Q: What does ωB97M-V/SMD//B3LYP-D4 give for H₃PO₄-assisted hydrolysis of the Si–Ge bond in the SiGe cluster model Si(GeH₃)₃-GeH₃ in aqueous solution (3 further explicit waters, etchant at 1 mol/L, direct path with no adduct) (remark: this method missed its lab check; rough, as its top isn't a saddle; ωB97M-V's barriers for Ge and SiGe are far above those from measured etch rates)?
A: The ΔE‡_elec(gas) contribution to ΔG‡ (25 °C) is 139.6 kJ/mol, the continuum solvation contribution to ΔG‡ at 25 °C is -54.7 kJ/mol, the ΔZPE‡ at 25 °C is -3.4 kJ/mol, the thermal enthalpy part of the Gibbs energy barrier at 25 °C is 0.4 kJ/mol and the entropic contribution (−TΔS‡) to the Gibbs free energy of activation at 25 °C is 57.3 kJ/mol.

Task: estimate the r2SCAN result for MgZnO2 (Pmc21) with Mo on 6.25% of the Zn sites (1.3×10²¹ cm⁻³) (ordered alloy, periodic array of neutral dopants, at the undoped r2SCAN lattice, site symmetry 1, no spin-orbit coupling) (remark: not checked against measurements; another form is close in energy, and other methods may prefer it; one dopant per cell can't show mixed charge states; dopant states pin the Fermi level, so the carrier count is an estimate).
Answer: free-electron density normalized to the dopant density (n/N_dop) 0.13

Task: estimate the r²SCAN+rVV10 result for the band of the antisymmetric deformation of CH3 bonded to Si (6 modes per cell) at the reacting site after the step O-H* + SiMe3(NMe2) → O-SiMe3* + HNMe2 on hydroxylated bixbyite Y2O3(111), with 3.1 bridging OH per nm² (1.9 nm² cell) (remark: such values missed their lab check in r2SCAN+rVV10; the product may have lower forms).
Answer: harmonic freq. (intensity-weighted avg.) 1462 cm⁻¹ and harmonic frequency ω of the deuterated analog (D for H) 1055 cm⁻¹

Q: What does PBEsol on HSE06 geometries give for an Ag dopant on a Si site in alpha-quartz silica [P3₂21] (charge +1, spin 1, about C1 symmetry, nucleus: O with 2 Si at 1.60 to 1.62 Å, 5.35 Å from the atom with the most spin) (remark: a lower, rearranged state exists; may be spin-contaminated)?
A: The isotropic hyperfine parameter a for ¹⁷O is 0.01 MHz, the anisotropic part b of the ¹⁷O hyperfine interaction (A∥ = a_iso + 2b) is -4.67 MHz, the ¹⁷O quadrupole coupling constant is -4.93 MHz and the Voronoi spin population of the atom is 0.061 electrons.

Q: What does RPBE give for in-plane Mg diffusion at the Cu(111)/TiN(111) coincidence interface (Ti-terminated TiN) (matched at 4:3 surface cells, rotated by 30°, TiN strained by -2.4% and -2.4%) (remark: the same calculation in r2SCAN missed its lab check; an idealized interface)?
A: The activation energy Q for diffusion parallel to [-101], incl. any defect formation is 1.30 eV, the activation energy Q for diffusion parallel to [1-21], incl. any defect formation is 1.30 eV, the activation energy difference relative to bulk diffusion, along the easiest direction is -0.25 eV and the activation energy in the easiest direction minus the bulk value, plus the segregation energy is -0.31 eV.

Task: estimate the r²SCAN+rVV10//rev-vdW-DF2 result for adsorbed atomic F on Si-terminated, (112)-oriented tetragonal WSi₂ predosed with O to a coverage of 12.9 × 10¹⁴ atoms/cm² (1.24 nm² cell) (remark: the same calculation in rev-vdW-DF2 missed its lab check on clean surfaces; the surface itself rearranges; may include a further rebuilding of the surface).
Answer: adsorption energy E_ads (negative = bound) -5.77 eV and change in E_ads with respect to the pristine surface (positive = less strongly bound) -0.16 eV

Q: What does PBE0-D3(BJ)//ωB97X-D3(BJ) give for the gas-phase silylation CrO2Cl2 + Si2Cl6 → CrO2(SiCl3)Cl + SiCl4 (remark: not checked against measurements)?
A: The activation enthalpy at 298 K relative to the separated reactants on the singlet surface is 208.2 kJ/mol.

Task: estimate the HSE06 on r²SCAN geometries result for an O atom (bonded to 4 In at 2.12 to 2.26 Å) in a-InGaZnO (In:Ga:Zn = 2:1:3) (defect-free, quenched sample 7) (remark: such values missed their lab check; a learned potential made the glass).
Answer: C_Q (e²qQ/h) of ¹⁷O 2.10 MHz

Task: estimate the rev-vdW-DF2 result for adsorbed CH₂C(O)O on Rh(100) (remark: this method missed its lab check).
Answer: formation energy relative to CH₄(g), H₂O(g) and H₂(g) 1.82 eV

Task: estimate the rev-vdW-DF2 result for an ordered monolayer of the phosphonic acid C10H6F17O3P (R-PO(OH)2 → RPO3H* + ½ H2, R = 1H,1H,2H,2H-perfluorodecyl) on adsorbate-free Cu(111) surface (2.6 molecules per nm², 1 per cell) (remark: this kind of calculation missed its lab check; such tilts were far too large).
Answer: off-normal tilt of the molecular chains 40 degrees

Task: estimate the PBE0-D3(BJ) on r²SCAN+rVV10 geometries result for the reaction Si-O + HCl → Si-Cl + H-O of one molecule with one Si-O bond in amorphous La2Si2O7 (at one 1.61 Å bond picked for a low transition state, with the attacked Si bonded to 4 O, and the leaving O to 1 Si and 2 La at angles of 99° and 109° to the bond) (remark: a learned potential made the glass; the molecule falls apart with no barrier; the attacked bond doesn't fully break).
Answer: calculated Γ-point electronic gap of the cell in the reaction's final state 6.70 eV

Q: What does binary-encounter-Bethe (BEB) theory on G0W0 levels//ωB97X-D3(BJ) give for gaseous GeOCl (name: chlorooxogermanium) (remark: not checked against measurements)?
A: The electron energy at the ionization cross section maximum is 72 eV.

Task: estimate the PBEsol result for structurally amorphous W₅₄N₃₆O₁₀ (melt-quenched) (remark: a learned potential made the glass).
Answer: electronic DOS N(εF) per atom 0.42 states/(eV atom)

Q: What does LC-ωPBE-D3(BJ)/SMD//B3LYP-D4 give for the aqueous cleavage of the Si-Cl bond of Si(SiH3)3-Cl (a cluster model of silicon after a halogen's etch) by HF2⁻ (2 further explicit waters, etchant at 1 mol/L, associative path) (remark: this method missed its lab check; the change with temperature is unreliable; rough, as its top isn't a saddle)?
A: The per-bond log10 TST rate (rate in s⁻¹) for 1 M etchant at T = 80 °C is 8.0.

Q: What does DD-r²SCAN give for a Na dopant on an Al site in α-alumina (net spin 2 μB at charge +2 and 3 μB at charge +1, in a metastable form at charge +1) (remark: the spin is unsure; a lower electronic state was found; the carrier changes its orbital on the way; from an extrapolated curve; such barriers missed their lab check, and real ones can be far lower)?
A: The height of the crossing point above the initial-state minimum in the configuration coordinate diagram, electron capture at q = +2 is 0.95 eV.

Q: What does r²SCAN+rVV10 give for the reaction HCl(g) → HCl(surface, split or whole) on hydroxylated m-ZrO₂(001) (7.5 bridging OH/nm²) after adsorption of 5.6 HCl/nm² (1.07 nm² cell) (remark: not checked against measurements; a rebuilt layer, which a real surface needn't reach)?
A: The cumulative average reaction energy up to this coverage, starting from zero is -1.21 eV and the average reaction energy from 3.7 per nm² to this coverage is -0.62 eV.

Task: estimate the HSE06 result for a defect pair of a C dopant on an O site and a Mg dopant on a Hf site in baddeleyite-type hafnium oxide (charge -1, spin 1/2, on the O site with 3 Hf at a mean 2.08 Å, about C1 symmetry, nucleus: O with 4 Hf at 2.15 to 2.22 Å, 2.65 Å from the atom with the most spin) (remark: this charge is never the stable one; the sign means little, as η is near 1).
Answer: ¹⁷O quadrupole coupling constant 0.94 MHz and EFG asymmetry parameter η 0.98

Task: estimate the r²SCAN on HSE06 geometries result for W on Hf's site next to interstitial H in HfZrO4 [Pc] (polar orthorhombic phase, Hf and Zr in alternate (001) planes, charge -1, spin 1, about C1 symmetry).
Answer: total spin-up minus spin-down population of the H atoms 0.07 electrons, total spin-up minus spin-down population of the Hf atoms 0.03 electrons, total spin-up minus spin-down population of the O atoms 0.41 electrons, total spin-up minus spin-down population of the W atoms 1.41 electrons and total spin-up minus spin-down population of the Zr atoms 0.07 electrons

Q: What does r²SCAN+rVV10//rev-vdW-DF2 give for CH₂CHCH₂* → CH₂CCH₂* + H* over Si-terminated NiSi₂(111) in the presence of 5.2 CH₃ per nm² (1.15 nm² cell) (remark: the same calculation in rev-vdW-DF2 missed its lab check on clean surfaces' barriers)?
A: The transition-state energy relative to the adsorbed reactant is 1.17 eV, the activation energy of the reverse reaction from the separately adsorbed products is 1.09 eV and the ΔEa,app (covered − clean), with gas-phase reference states is 0.45 eV.

Task: estimate the ωB97M-V//ωB97X-D3(BJ) result for the reactant complex of the gas-phase reaction Mo(MeCp)(CO)(NO) + SiF(OH)(OSiH3)2 → MoH(OSiF(OSiH3)2)(MeCp)(CO)(NO) (singlet; second reactant: a molecular model of a silanol beside a fluoride; surface modeled: silica) (remark: not checked against measurements).
Answer: ΔH_298 with respect to the isolated reactants -168.7 kJ/mol

Q: What does r²SCAN+rVV10 give for orthorhombic antipolar HfO₂ (space group No. 61, Pbca) containing aluminum on 12.5% of its cation sites and charge-balancing oxygen vacancies on 3.12% of its O sites (clamped to the polar phase's (111) plane at -2% biaxial strain, in its own lowest orientation, one quasi-random Hf28Al4O62 cell)?
A: The mean Bader charge on Al atoms is 2.60 e, the mean Bader charge on Hf atoms is 2.72 e and the mean Bader charge on O atoms is -1.40 e.

Task: estimate the HISS + one-dimensional multiphonon theory with HSE06 coupling result for a S vacancy in cubic zinc sulfide (net spin 0 μB at charge +2 and 1 μB at charge +1) (remark: one charge is never the lowest (negative U); such values missed their lab check badly, and real capture can be far faster).
Answer: direct nonradiative multiphonon electron capture cross section at room temperature, initial charge state +2 3.7e-14 cm²

Q: What does PBEsol (partly with r²SCAN force constants) + T-matrix and Boltzmann transport give for Sn on Sb's site in zinc-blende GaSb [F-43m] (charge -1, no free-carrier scattering, 1e20 defects/cm³) (remark: the same calculation in r2SCAN missed its lab check on dopants that give free carriers; the defect's scattering is probably a little low; the host's gap nearly or wholly closes in this functional)?
A: The average inverse relaxation time for phonon-defect scattering at 0.5 THz (force-constant change ΔK only) is 0.0099 ns⁻¹, the average inverse relaxation time for phonon-defect scattering at 1 THz (force-constant change ΔK only) is 0.38 ns⁻¹, the average inverse relaxation time for phonon-defect scattering at 1.5 THz (force-constant change ΔK only) is 19 ns⁻¹, the average inverse relaxation time for phonon-defect scattering at 2 THz (force-constant change ΔK only) is 10 ns⁻¹ and the average inverse relaxation time for phonon-defect scattering at 3 THz (force-constant change ΔK only) is 0.36 ns⁻¹.

Q: What does detailed balance with unit sticking on r²SCAN+rVV10//rev-vdW-DF2 give for CuCl on η2-CuAl(001), Al/Cu termination, axes chosen so that b < c < a (remark: the same calculation in rev-vdW-DF2 missed its lab check on binding energies)?
A: The log10(k_des/s⁻¹) at 200 °C is -24.6, the log10(k_des/s⁻¹) at 300 °C is -17.5 and the log10(k_des/s⁻¹) at 400 °C is -12.6.

Task: estimate the r2SCAN result for an In atom (bonded to 4 O; to 5 O without the defect; 2.29 Å from the defect) at an O vacancy (charge 0; the missing O was bonded to 2 In and 1 Ga; nearest metals In at 1.6 Å, Ga at 1.6 Å, In at 2.3 Å, In at 3.2 Å and Ga at 3.5 Å) in amorphous In-Ga mixed oxide with a molar In-to-Ga ratio of 3:1 (remark: such values missed their lab check, which had only other elements; a learned potential made the glass).
Answer: indium-115 quadrupolar coupling C_Q -364 MHz and EFG asymmetry parameter η 0.63

Task: estimate the r²SCAN on HSE06 geometries result for an Ag dopant on a Si site in 4H-silicon carbide (4H polytype, charge -2, spin 1/2, on the hexagonal site of Si, about C1 symmetry, nucleus: Ag with 4 C at 2.14 to 2.16 Å, part of the defect, 2.15 Å from the atom with the most spin).
Answer: Voronoi spin population of the atom 0.192 electrons

Task: estimate the rev-vdW-DF2 result for the band of the rock of CH2 bonded to two C (mixed with the twist of CH2 bonded to C and Ir; bend of CH bonded to two C and Ru; the higher in wavenumber of 2 such; one mode per cell) at the reacting site after the step Ru(EtCp)2 → C14H17Ru* + H* (Ru(EtCp)2 dissociates at a C-H bond of an ethyl's CH3) on Ir(111) covered by a quarter monolayer of fcc-hollow O in a (2×2) structure (1.0 nm² cell) (remark: such values missed their lab check in r2SCAN+rVV10; the product may have lower forms).
Answer: harm. freq. 834 cm⁻¹

Q: What does HSE06 on r²SCAN geometries give for an O atom (bonded to 3 In; to 4 In without the defect; 1.90 Å from the defect) at interstitial H (charge -1; as a hydroxyl; nearest metals In at 2.4 Å, In at 2.7 Å, In at 2.7 Å, In at 3.0 Å and Ga at 3.2 Å) in a-InGaZnO (In:Ga:Zn = 3:1:1) (remark: such values missed their lab check; a learned potential made the glass; the structure isn't a minimum in HSE06; it may ionize in a larger cell; metals trap two of the electrons, and in HSE06 such forms are almost never as stable as charge +1)?
A: The C_Q (e²qQ/h) of ¹⁷O is -1.41 MHz.

Task: estimate the r²SCAN-D4//ωB97X-D3(BJ) result for the reactant complex for gas-phase oxidative addition of CH₃OH to RhCl(PF₃) to give RhH(CH₃O)Cl(PF₃) (triplet) (remark: not checked against measurements).
Answer: ΔH_298 with respect to the isolated reactants -75.1 kJ/mol

Q: What does HSE06 give for a germanium vacancy (V_Ge) near the interface of SiO₂ with (110)-oriented Si₀.₇₅Ge₀.₂₅ biaxially strained to match silicon (2.9 Å into the Si0.75Ge0.25 from interface 1, at a site bonded to 1 Ge + 3 Si) (remark: one site in one model; this method missed its lab check)?
A: The isotropic Si-29 hyperfine coupling constant of the atom with the largest spin density, charge state -1 is -305.6 MHz.

Task: estimate the r2SCAN result for Ag on Mg's site in MgO [Fm-3m] (net spin 2 μB at charge +1 and 1 μB at charge 0) (remark: from an extrapolated curve; such barriers missed their lab check, and real ones can be far lower).
Answer: hole capture barrier Eb (classical, CCD, initial charge state q = 0) 0.01 eV

Task: estimate the HSE06 (partly with r²SCAN force constants) + T-matrix result for a Mn dopant on an Al site in aluminum nitride (neutral, 4 unpaired electrons) (remark: not checked against measurements; leaves out scattering by the defect's spin or reorientation).
Answer: lowest frequency of resonant phonon scattering, identified from phase shifts, sharp or broad 5.3 THz